Computed values

CO2 adsorbed on bare GaAs(110), coverage 0.74 per nm², intact / r2SCAN+rVV10 / minimum non-bonding separation of adsorbate O from surface Ga: 2.68 Å / largest change in C-O bond length on adsorption: 0.007 Å